DFT results

* RbPbSnTe$_{2}$Cl (space group Pmn2$_{1}$, No. 31): derived from a search for surface states (r2SCAN) bulk bandgap retention at the surface with a semilocal functional 100 %
* barium magnesium bismuth antimonide BaMg$_{2}$BiSb (space group P3m1, No. 156): derived from a search for surface states (r2SCAN) bulk bandgap retention at the surface with a semilocal functional 100 %